Computed values

BaMg2O3 (space group Immm, orthorhombic) | r²SCAN+D3(BJ) | calculated E_gap 3.74 eV
CuGaAl (space group P4/nmm, tetragonal) | GAM | calculated E_gap 0.00 eV
Y3RhPd2InSn2 (space group Amm2, orthorhombic), (0 1 0) face, thickness t = 6.6 Å | HSE06 | calculated E_gap 0.00 eV
CdZn4S2Te3 (space group Cm, monoclinic), (0 1 0) face, thickness t = 4.2 Å | HSE06 | calculated E_gap 3.35 eV
InGaAl2O6 (space group C2/c, monoclinic) | r²SCAN+D3(BJ)-ATM | calculated E_gap 2.53 eV
Sc2Mn2PbSi (space group Imma, orthorhombic) | HSE06 | calculated E_gap 0.00 eV
Sc2Ag2Ti2Se7S (space group Cm, monoclinic) | HSE06 | calculated E_gap 0.38 eV
CuI2Br (space group P2_1/m, monoclinic) | HSE06 | calculated E_gap 1.41 eV
HfTi4C5 (space group I4/m, tetragonal) | LDA | calculated E_gap 0.00 eV
LaSbP2 (space group Cm, monoclinic), (0 1 0) face, thickness t = 4.0 Å | r2SCAN (remark: doubtful: the cells may differ in a second way, such as a distortion that only some of them made, so their differences needn't come from the stated change) | calculated E_gap 0.64 eV
B8P2As2Bi3Sb (space group Pm, monoclinic) | M08-HX | calculated E_gap 2.64 eV
YMoN3 (space group Ama2, orthorhombic), (0 1 0) face, thickness t = 14.4 Å | HSEsol | calculated E_gap 2.19 eV
ZrCr6Ge6 (space group P6/mmm, hexagonal), (10-11) face, thickness t = 3.8 Å | HSE06 | calculated E_gap 0.00 eV
Ti3AgTe6 (space group R-3, rhombohedral), (10-10) face, thickness t = 7.6 Å | HSE06 | calculated E_gap 0.00 eV
LuAgTe2 (space group P-421m), (101) surface, 7.7 Å film | optPBE-vdW | calculated E_gap 1.45 eV
Cr4Ni (space group Fmmm, orthorhombic), (0 1 0) face, thickness t = 7.7 Å | HSE06 | calculated E_gap 0.00 eV
NbPtAu (space group Cmcm, orthorhombic), (0 1 0) face, thickness t = 14.9 Å | mBEEF | calculated E_gap 0.00 eV
NbWAl6 (space group C2/m, monoclinic), (0 1 0) face, thickness t = 3.9 Å | r2SCAN | calculated E_gap 0.00 eV
Ba4PI5 (space group C2/m, monoclinic), (0 1 0) face, thickness t = 9.7 Å | HSE12s | calculated E_gap 2.35 eV
MoNiCu (space group P-6m2, hexagonal), (11-20) face, thickness t = 4.1 Å | r2SCAN | calculated E_gap 0.00 eV
YGeS (space group I4/mmm, tetragonal), (1 0 0) face, thickness t = 5.6 Å | LDA | calculated E_gap 0.00 eV
La2CoMnO6 (lanthanum cobalt manganite) (space group P2_1/c, monoclinic), (0 1 0) face, thickness t = 5.4 Å | HSE06 | calculated E_gap 2.05 eV
Bi3PS3 (space group P2_1/m, monoclinic), (0 1 0) face, thickness t = 6.1 Å | HSE06 | calculated E_gap 0.00 eV
zinc blende gallium nitride | HSE06 | calculated E_gap 2.99 eV [observed: band gap 3.3 eV (cubic)]